DFT results

| formula | functional | C–H distance in the transition state, breaking bond [Å] | magnitude of the imaginary frequency at the transition state in the rigid-slab approximation [cm⁻¹] | Q_ads^TS (Bader, net) [e] | ΔE_ZPE‡ for the forward reaction [eV] |
|---|---|---|---|---|---|
| the reaction CHCHCCHCCH* → CHCCHCCHC* + H* on Rh(100) | rev-vdW-DF2 | 1.57 | 771 | -0.83 | -0.13 |
| the reaction CHOH* → COH* + H* on Ir(100) | rev-vdW-DF2 | 1.23 | 268 | -0.07 | -0.09 |